| Compound | Case | Theory | Remark | Change in vacuum level on adsorption (after minus before) [eV] |
|---|---|---|---|---|
| (001)-oriented monoclinic HfO₂ after surface hydroxylation (7.6 × 10¹⁴ OH/cm² in bridging sites) | intact adsorbed HF, adsorbate coverage of 0.95 per nm² | r2SCAN on r2SCAN+rVV10 geometries | at best metastable, as a reacted form is lower | -0.05 |